DFT results

I4/mcm Cr5B3(001) on P4/mmm FePt(001) by r²SCAN+rVV10 => closest atomic contact across the interface 2.41 Å, contact potential difference (CPD) -0.155 eV
Ta₂Si (101) (I4/mcm)/HfS₃ (001) (P2₁/m) by r²SCAN+rVV10 => closest atomic contact across the interface 2.44 Å, dipole-induced potential shift at the interface -0.792 eV
WN (101̄0) (P6̄m2)/ZnIn₂Se₄ (100) (I4̄) by r²SCAN+rVV10 => closest atomic contact across the interface 3.32 Å, dipole-induced potential shift at the interface 0.131 eV
AuSn (101̄0) (P6₃/mmc)/CaZrO₃ (010) (Pnma) by r²SCAN+rVV10 => closest atomic contact across the interface 2.17 Å, dipole-induced potential shift at the interface 2.60 eV